DFT results

Li4BaZn (P-3m1) was studied in r²SCAN, where its largest local moment equals 0.06 Bohr magnetons, its net magnetization equals 0.02 T, its magnitude of the spin polarization at the Fermi level equals 4 % and its energy by which FM order is favored over the best competing order equals 28.9 meV per magnetic atom.